DFT results

According to AM05, Na₆CSe (R3̄m, rhombohedral) has a volume of 27 Å³/atom.